Crystal & Symmetry & Theory & Remark & Result \\
\hline
K2VS2F & P-3m1, trigonal & DFT-r2SCAN & - & mean local plus induced spin moment per V atom 2 Bohr magnetons \\
MnP2O7 & P-1, triclinic & r2SCAN+U & - & mean local plus induced spin moment per Mn atom 3 Bohr magnetons \\
Ag2ZnF5 & Cmcm, orthorhombic & DFT-r2SCAN & - & mean local plus induced spin moment per Ag atom 0.47 Bohr magnetons \\
BaPdRhO6 & P312, trigonal & DFT-r2SCAN & - & mean local plus induced spin moment per Rh atom 3 Bohr magnetons \\
dilithium hexafluoroiridate & P42/mnm, tetragonal & DFT-r2SCAN & - & mean local plus induced spin moment per Ir atom 1 Bohr magnetons \\
BaIrSbO6 & P312 & DFT-r2SCAN & - & mean local plus induced spin moment per Ir atom 2 Bohr magnetons \\
K3NaPd2F9 & P-3m1 & DFT-r2SCAN & - & mean local plus induced spin moment per Pd atom 1.5 Bohr magnetons \\
Sr2MgSbO6 & R-3 & DFT-r2SCAN & - & mean local plus induced spin moment per O atom 0.17 Bohr magnetons \\
CoC4O4·4H2O & C2/c, monoclinic & r2SCAN+U+rVV10 & - & mean local plus induced spin moment per Co atom 3 Bohr magnetons \\
Ba3BiO6 & R-3, rhombohedral & DFT-r2SCAN & - & mean local plus induced spin moment per O atom 0.17 Bohr magnetons \\
Ni2Pd3O8 & C2/m & r2SCAN+U & - & mean local plus induced spin moment per Ni atom 2 Bohr magnetons \\
Ca2NiIrO6 & C2/m, monoclinic & DFT-r2SCAN & - & mean local plus induced spin moment per Ni atom 1.84 Bohr magnetons; mean local plus induced spin moment per Ir atom 2.7 Bohr magnetons \\
C20H22CuN4O8 & P-1, triclinic & r2SCAN+rVV10 & - & mean local plus induced spin moment per Cu atom 1 Bohr magnetons \\
SrFeIrP2 & I-4m2, tetragonal & DFT-r2SCAN & With all its spins parallel, the crystal lies 6.1 meV per spin above this order in r2SCAN, which is far less than in the model. So its spins don't follow the model, and none of these values can be relied on & mean local plus induced spin moment per Fe atom 1.99 Bohr magnetons \\
ZnMnP2O7 & P-1, triclinic & r2SCAN+U & - & mean local plus induced spin moment per Mn atom 5 Bohr magnetons \\
VHO & F-43m & DFT-r2SCAN & - & mean local plus induced spin moment per V atom 2 Bohr magnetons \\
Sr2La2Cr3MoO12 & C2/m, monoclinic & DFT-r2SCAN & - & mean local plus induced spin moment per Mo atom 0.83 Bohr magnetons \\
CsTc2F11 & Ibam & DFT-r2SCAN & - & mean local plus induced spin moment per Tc atom 2 Bohr magnetons \\
Sr2HfIrO6 & Fm-3m, cubic & DFT-r2SCAN & - & mean local plus induced spin moment per Ir atom 0.99 Bohr magnetons \\
Li2GeVO5 & P4/nmm, tetragonal & r2SCAN+U & - & mean local plus induced spin moment per V atom 1 Bohr magnetons \\
K2HgMnCl6 & P-1, triclinic & r2SCAN+U+rVV10 & - & mean local plus induced spin moment per Mn atom 5 Bohr magnetons \\
NiCrSbO6 & P42nm, tetragonal & r2SCAN+U & - & mean local plus induced spin moment per Ni atom 2 Bohr magnetons; mean local plus induced spin moment per Cr atom 1 Bohr magnetons \\
Ba3Ti2TaO9 & P-3m1, trigonal & DFT-r2SCAN & - & mean local plus induced spin moment per Ti atom 0.45 Bohr magnetons \\
KLiRu2O8 & C2/m, monoclinic & DFT-r2SCAN & - & mean local plus induced spin moment per Ru atom 1 Bohr magnetons \\